Simulation summary

[r²SCAN+rVV10] 4H-SiC(0001), with one H on each top Si atom, after adsorbing 6.1 H per nm², 0.98 nm² supercell (remark: a rebuilt layer, which a real surface needn't reach; from a provisional projection; on the hexagonally stacked one of this polytype's two terraces): ICOHP_avg,before of retained Si–C back bonds for surface Si that ends up bonded to 1 added H = -7.13 eV, avg. ICOHP (Si–C back bonds, intact), after modification, surface Si bound to 1 added H = -7.23 eV